hydroxylated m-HfO2(-111) termination (per nm²: 2.3 terminal OH, 2.3 μ-OH, 2.3 H2O), surface O atom (bonded to 2 H and Hf; accepting an H bond from O, donating an H bond to N, donating an H bond to O; 0.3 Å below the adsorbate-free surface's top heavy atom) beside reacted Hf(NMe2)4 (split into C6H19HfN3 (with H from the slab, on Hf and O) and C2H7N (with H from the slab, with no bond to the surface)), coverage 0.76 per nm²; r²SCAN on r²SCAN+rVV10 geometries (remark: other products may be lower); Bader atomic charge q(O) in the electronic ground state -1.36 e; net Bader charge of the core-ionized oxygen atom, core-hole charge included -0.84 e
monoclinic zirconia, fluorine incorporated on the oxygen sublattice adjacent to scandium incorporated on the zirconium sublattice, charge 0, on the O site with 3 Zr at 2.05 to 2.16 Å; r²SCAN; Bader charge of one O atom 5.1 Å from the defect center -1.35 e